Computed values

Co diffusion along the coincidence interface of Cu(111) with N-terminated wurtzite AlN(000-1), 13:9 surface unit cells, twist angle 13.9°, in-plane strain in AlN of -2.2% and -2.2% by RPBE (remark: the same calculation in r2SCAN missed its lab check; an idealized interface; the cell's two interfaces act on each other across the thin layer) → migration barrier of the pair of substitutional Co and a vacancy on Cu sites (along [-101]) 1.45 eV, migration barrier of the pair of substitutional Co and a vacancy on Cu sites (along [1-21]) 1.45 eV